Computed values

crystal & space group & case & experiment & theory & remark & result \\
\hline
AgSn4Sb5 & I4/mmm & (110) surface, 12.0 Å film & - & r2SCAN & doubtful & density of states N(E) averaged over approximately EF ± 0.2 eV 0.425 states/eV per atom \\
Pt3Se4Te2 & Cm, #8 & - & - & rVV10 & - & density of states N(E) averaged over approximately EF ± 0.2 eV 0.343 states/eV per atom \\
Fr2WOCl5(100) surface & I4mm, #107 & 3.6 Å thick & - & r2SCAN+rVV10 & - & density of states N(E) averaged over approximately EF ± 0.2 eV 0.536 states/eV per atom \\
gold tin arsenide (AuSnAs) & - & slab model of the (11-20) surface, roughly 8 angstroms thick, using the ordered phase's crystallographic axes, outermost gold atoms replaced by silver & - & PBEsol & - & density of states N(E) averaged over approximately EF ± 0.2 eV 0.454 states/eV per atom \\
intermetallic IrAl2(10-10) surface & P-62m, #189 & 12.3 Å thick & - & r2SCAN+SOC & - & density of states N(E) averaged over approximately EF ± 0.2 eV 0.325 states/eV per atom \\
magnesium platinum silicide (Mg4PtSi2) & R-3m, #166 & (11-20) facet, 6.6 Å thick & - & optB88-vdW & - & density of states N(E) averaged over approximately EF ± 0.2 eV 0.400 states/eV per atom \\
VIr3In2 & P4/mmm & - & - & PBEsol & - & density of states N(E) averaged over approximately EF ± 0.2 eV 0.689 states/eV per atom \\
intermetallic Pt2Ni5Ga2(100) surface & C2/m, #12 & 10.5 Å thick & - & OFR2 & - & density of states N(E) averaged over approximately EF ± 0.2 eV 1.334 states/eV per atom \\
intermetallic LaPt(110) surface & Fm-3m, #225 & 16.8 Å thick & - & HSE06 & - & density of states N(E) averaged over approximately EF ± 0.2 eV 0.529 states/eV per atom \\
B1 NpSe(001) surface & - & 11.4 Å thick & - & r2SCAN & doubtful: the cells may be in different spin or electronic states, so their differences needn't come from the stated change & density of states N(E) averaged over approximately EF ± 0.2 eV 1.012 states/eV per atom; spin polarization near the Fermi level 66.46 % \\
intermetallic Ru2IrCo(11-20) surface & P-6m2, #187 & 4.0 Å thick & - & PBEsol & - & density of states N(E) averaged over approximately EF ± 0.2 eV 1.546 states/eV per atom; spin polarization near the Fermi level -2.06 %; maximum local spin moment 1.672 Bohr magnetons \\
Pt2NiSi4 & R-3m & (11-20) surface, 7.5 Å film & - & HSE06 & - & density of states N(E) averaged over approximately EF ± 0.2 eV 0.299 states/eV per atom \\
cobalt thallium selenide (Co2TlSe2) & I4/mmm, #139 & - & ordered moment = 0.46 μB (for Co, incommensurate helical structure, moments in ab-plane, neutron diffraction) & HSE06 & - & density of states N(E) averaged over approximately EF ± 0.2 eV 0.257 states/eV per atom; spin polarization near the Fermi level 2.72 %; maximum local spin moment 2.176 Bohr magnetons \\
CaCo2SiP(100) surface & I4mm, #107 & 3.8 Å thick & - & r2SCAN+rVV10 & - & density of states N(E) averaged over approximately EF ± 0.2 eV 0.684 states/eV per atom \\
intermetallic Ag2Cu3(101) surface & P4/nmm, #129 & 11.3 Å thick & - & HSE06 & - & density of states N(E) averaged over approximately EF ± 0.2 eV 0.205 states/eV per atom \\
TaMo3C2N2(11-20) surface & P-6m2, #187 & 4.3 Å thick & - & optB88-vdW & - & density of states N(E) averaged over approximately EF ± 0.2 eV 0.655 states/eV per atom \\
Ti3Nb2Al2 & R-3m & - & - & SCAN+rVV10 & - & density of states N(E) averaged over approximately EF ± 0.2 eV 1.111 states/eV per atom \\
intermetallic Ba3Au3Ag2(010) surface & Cmcm, #63 & 11.6 Å thick & - & r2SCAN & - & density of states N(E) averaged over approximately EF ± 0.2 eV 0.469 states/eV per atom \\
intermetallic Pt4CuGa(100) surface & C2/m, #12 & 22.0 Å thick & - & optPBE-vdW & - & density of states N(E) averaged over approximately EF ± 0.2 eV 0.610 states/eV per atom \\
Ti3Sb & I4/mcm & (101) surface, 11.6 Å film & - & r2SCAN+SOC & - & density of states N(E) averaged over approximately EF ± 0.2 eV 0.951 states/eV per atom \\
ordered ZrZnGa0.5Al0.5 & - & slab model of the (11-20) surface, around 8 angstroms thick, outermost aluminum swapped out for indium & - & MS0 & - & density of states N(E) averaged over approximately EF ± 0.2 eV 0.577 states/eV per atom \\
titanium nickel arsenide (Ti2NiAs) & P21/m, #11 & (100) facet, 9.3 Å thick & - & LDA & - & density of states N(E) averaged over approximately EF ± 0.2 eV 1.002 states/eV per atom \\
BaRh4Sn6 & I-42m & (001) surface, 14.4 Å film & - & HSE12s & - & density of states N(E) averaged over approximately EF ± 0.2 eV 0.331 states/eV per atom \\
magnesium iridium antimonide (Mg2Ir3Sb) & - & slab model of the (10-10) surface, around 8 Å in thickness, indices relative to the ordered structure's axes & - & PBEsol & - & density of states N(E) averaged over approximately EF ± 0.2 eV 0.663 states/eV per atom \\
intermetallic Pd2AuZn & - & slab model of the (110) surface, around 9 angstroms thick, outermost gold swapped out for copper & - & HSE06 & - & density of states N(E) averaged over approximately EF ± 0.2 eV 0.187 states/eV per atom \\
intermetallic CaNi4Sn2(101) surface & I4/mcm, #140 & 10.9 Å thick & - & HSEsol & - & density of states N(E) averaged over approximately EF ± 0.2 eV 0.402 states/eV per atom \\
intermetallic Mg4AgIn5 & - & slab model of the (110) surface, ~9 Å thick & - & HISS & doubtful & density of states N(E) averaged over approximately EF ± 0.2 eV 0.421 states/eV per atom \\
Ir2CoGe4 & C2/m & (110) surface, 9.8 Å film & - & HSE06 & - & density of states N(E) averaged over approximately EF ± 0.2 eV 0.405 states/eV per atom \\
iron cobalt germanide (Fe2Co3Ge) & P-3m1, #164 & (10-10) facet, 13.8 Å thick & - & PBEsol & - & density of states N(E) averaged over approximately EF ± 0.2 eV 0.818 states/eV per atom; spin polarization near the Fermi level -50.13 %; maximum local spin moment 2.833 Bohr magnetons \\
SnSi8C(11-20) surface & R3m, #160 & 5.6 Å thick & - & r2SCAN & - & density of states N(E) averaged over approximately EF ± 0.2 eV 0.100 states/eV per atom \\
intermetallic Mg2Au3Ag3(010) surface & Immm, #71 & 9.6 Å thick & - & r2SCAN & doubtful & density of states N(E) averaged over approximately EF ± 0.2 eV 0.294 states/eV per atom \\
titanium nickel silicide (TiNi2Si3) & I4/mmm, #139 & (101) facet, 7.3 Å thick & - & PBEsol & - & density of states N(E) averaged over approximately EF ± 0.2 eV 0.504 states/eV per atom \\